The Al_Zr–Ga_Zr complex in baddeleyite (ZrO2) (lowest-energy configuration for each charge state) was studied in DD-r2SCAN (remark: its two charges lie on unlike sites or axes; not checked against measurements), where its transition level (0/2-) above E_v equals 1.96 eV, its d(E_T − E_V)/dp, 0/-2 level equals 6 meV/GPa and its d[E_C − ε(0/-2)]/dP equals -4 meV/GPa.
Within DFT-r2SCAN, an In atom (neighbours O at 2.12, 2.14, 2.18, 2.19, 2.44 and 2.59 Å; nearest metal Zn at 3.31 Å; 2.68 Å from the defect) at interstitial H (charge +1; as a hydroxyl; nearest metals In at 2.6 Å, In at 2.6 Å, In at 2.7 Å, In at 2.7 Å and In at 2.8 Å) in amorphous mixed oxide of indium, gallium and zinc in the atomic proportions 5:1:3 (remark: not checked against measurements; a learned potential made the glass; without the cell's charged background, about 0.2 eV higher per unit of positive charge; with the core hole its sign may differ) is found to have an initial-state In 1s core-level binding energy shift relative to the In average in the defect-free film of 0.42 eV and an In 1s BE shift (initial state only, same atom, defective minus pristine) of 0.26 eV.
An O atom (bonded to 2 In, 1 Ga and 1 Zn; 2.74 Å from the defect) at an O vacancy holding one H (charge +1; as H on metal; the missing O was bonded to 1 In, 1 Ga and 1 Zn; nearest metals In at 1.7 Å, Zn at 2.1 Å, Ga at 2.4 Å, In at 3.2 Å and In at 3.4 Å) in amorphous mixed oxide of indium, gallium and zinc in the atomic proportions 2:3:1 was studied in DFT-r2SCAN (remark: not checked against measurements; a learned potential made the glass; includes a lasting rearrangement of the glass; without the cell's charged background, about 0.2 eV higher per unit of positive charge; with the core hole its sign may differ), where its initial-state O 1s core-level binding energy shift relative to the O average in the defect-free film equals -0.32 eV and its O 1s BE shift (initial state only, same atom, defective minus pristine) equals 0.06 eV.
One N2 molecule in glassy TiSi2O6 was studied in transition-state theory on r2SCAN on r2SCAN+rVV10 geometries (remark: not checked against measurements; a learned potential made the glass; uncertain by an order of magnitude or more; a real film may be far more permeable), where its log10 permeability in mol/(m s Pa) at 25 °C (dilute-gas limit, median of 5 cells) equals -38.8, its log10 permeability in mol/(m s Pa) at 200 °C (dilute-gas limit, median of 5 cells) equals -30.1, its log10 permeability in mol/(m s Pa) at 400 °C (dilute-gas limit, median of 5 cells) equals -25.7 and its log10 permeability in mol/(m s Pa) at 900 °C (dilute-gas limit, median of 5 cells) equals -21.1.
the ligand-exchange pathway from SnHCl3 + AlH3 to SnH2Cl2 + AlH2Cl in the gas phase was studied in PBE0-D3(BJ)//ωB97X-D3(BJ) (remark: not checked against measurements), where its molar reaction enthalpy Δ_rH at T = 298 K equals -84.8 kJ/mol.
substitutional N on an O site near the amorphous HfO2/amorphous SiO2 interface (1.3 Å into the amorphous HfO2 from interface 1, at a site bonded to 3 Hf, Fermi level at the VBM of amorphous HfO2, against N2 molecules and O2 molecules) was studied in DFT-r2SCAN (remark: one site in one model; a nearby site is lower; a lower state of another sort isn't counted; includes a wider rearrangement of the stack; not converged with the cell's size; not checked against measurements), where its formation energy of the +4 charge state equals 1.20 eV.
Within r2SCAN with semicore states, an O atom (bonded to 3 Ga at 1.91 to 2.03 Å) in non-crystalline Ga2O3 (defect-free, melt-quenched sample 7) (remark: such values missed their lab check; a learned potential made the glass) is found to have a nuclear quadrupole coupling constant C_Q of ¹⁷O of 3.21 MHz.
Within r2SCAN+rVV10, the reaction O-AlMe2* + H2O2 → O-AlMe(OMe)* + H2O (oxidant's insertion; following O-H* + AlMe3 → O-AlMe2* + CH4; the grafted Al is bonded to one O and one OH of the surface) on hydroxylated α-cristobalite SiO2(101) (single silanols, 4.9 OH/nm²) (in-plane supercell area of 1.63 nm²) (remark: not checked against measurements; a lower path may exist) is found to have a ΔE‡ relative to the adsorbed reactants of 0.68 eV, an E_TS relative to the separated reactants of -0.22 eV, a backward barrier from an intermediate of 4.90 eV and a largest energy rise from any state to any later state along the reaction coordinate, including product desorption of 1.10 eV.
the combined attack of HF and H3O⁺ on BF2–OSi(OH)3 with B–O bond rupture in water (molecular model of borosilicate glass) (reactants plus 3 explicit H2O, preformed etchant complex conc. 1 M, associative mechanism) was studied in ωB97M-V/C-PCM//B3LYP-D4 (remark: this method missed its lab check; rough, as its top isn't a saddle), where its largest free energy barrier at 25 °C measured from the reactants or any preceding minimum equals 53.1 kJ/mol and its base-10 logarithm of the per-bond Eyring rate in s⁻¹ at 25 °C and a pre-associated etchant concentration of 1 mol L⁻¹ equals 3.5.
Within LC-ωPBE-D3(BJ)/SMD//B3LYP-D4 with no outer waters and a literature proton hydration energy, the [Fe(CN)2(H2O)4]⁺/⁰ couple in water (ligand, in any protonation state: cyanide) (remark: the same calculation in ωB97M-V/SMD missed its lab check; the method's mean absolute error on like measurements is 0.44 V) is found to have a standard redox potential (vs. SHE) of 1.29 V.
Within r2SCAN + Landauer transport, Sc at the Σ17 (410) symmetric tilt grain boundary about [001] in fcc Cu (taking the place of copper atoms, 3.79 solute atoms per square nanometre) (remark: this method missed its lab check on pure metals' clean boundaries; may not be converged) is found to have a solute contribution to the specific grain boundary resistance of 0.12 fΩ m², an AR of 0.250 fΩ m², a mean electron reflection probability of 22.1 % and a conductance per area from the Landauer formula of 0.8854 ×10¹⁵ S/m².
Within DFT-r2SCAN, an O atom (bonded to 1 In and 2 Ga; to 2 In and 2 Ga without the defect; 2.40 Å from the defect) at interstitial H (charge -1; as H on metal; nearest metals In at 1.7 Å, In at 2.3 Å, Ga at 3.0 Å, In at 3.1 Å and Ga at 3.1 Å) in a-InGaO (In:Ga = 1:2) (remark: such values missed their lab check; a learned potential made the glass; usually not the lowest form at this charge) is found to have a nuclear quadrupole coupling constant C_Q of ¹⁷O of -3.26 MHz and an electric field gradient asymmetry parameter of 0.86.